First-principles data

## CaIrFeGe2 (I-4m2, No. 119), ruthenium-for-iron substitution, 1/5 substitution
HSE06 hybrid DFT results
remark: doubtful: it includes the strain energy of another functional's geometry
substitution energy: -1.10 eV